The (11-20) surface of CoCu (P-6m2) (6.2 Å film) was studied in DFT-PBE, where its total magnetic moment per atom equals 0.89 Bohr magnetons per atom.
WReS2Te2 (Pm, no. 6) was studied in DFT-PBE, where its total magnetic moment per atom equals 0.00 Bohr magnetons per atom.
The (100) facet of BaCdPF (P4/nmm, no. 129) (8.7 Å film) was studied in DFT (r2SCAN), where its electron affinity equals 2.27 eV.
The (11-20) facet of GaAl3P3As (R3m, no. 160) (9.7 Å film) was studied in hybrid DFT (HSE06), where its calculated minimum direct band gap equals 1.923 eV.
Within vdW-DF, the (10-10) surface of HfTi2N3 (P-3m1) (5.3 Å film) is found to have a N(E) within ~0.2 eV of EF of 0.492 states/eV per atom.
Hf5ZrAlGaN2 (Cm, no. 8) was studied in DFT-PBE, where its average volume per atom equals 16.9 Å^3/atom.
Within DFT (LDA), the (0001) facet of hcp Ge (P63/mmc, no. 194) (12.5 Å film) is found to have a surface energy γ of 0.66 J/m2. Experiment gives Ge (Fd-3m) a surface energy of 1.06 J/m² ({111} implied).
Within PBE+rVV10L, the (001) facet of Li4RhH4 (I4/m, no. 87) (8.1 Å film) is found to have a vacuum work function of 3.17 eV.
The (110) facet of η-AuSn4 (Ccce, no. 68) (11.5 Å film) was studied in DFT (r2SCAN), where its mean distance to the closest neighbouring atom equals 2.809 Å, its vertical distance between the film's topmost and bottommost nuclei equals 10.36 Å and its minimum distance between any two atoms equals 2.741 Å.
Within DFT-PBE, Cu_i^0 in ordered Na0.75Li0.25I (P-43m, no. 215) (32-atom cell, from the pure elements) is found to have a defect formation enthalpy ΔHf of 2.85 eV.
The (110) facet of inverse Heusler Mn2RuSi (6.1 Å film) was studied in DFT-PBEsol (remark: doubtful), where its total magnetic moment per atom equals 0.97 Bohr magnetons per atom.
Within DFT-PBE, the (10-10) facet of LuSc2N3 (P-3m1, no. 164) (11.2 Å film) is found to have a N(E) within ~0.2 eV of EF of 0.224 states/eV per atom.